[r2SCAN] breithauptite (NiSb) [P63/mmc]: ρ_calc = 8.75 g/cm3, energy relative to the most stable decomposition products = -76 meV atom⁻¹, cohesive energy = 3.85 eV atom⁻¹, total DOS at the Fermi energy = 0.43 per eV per atom [measured: density 8.23 g/cm³ (hexagonal)]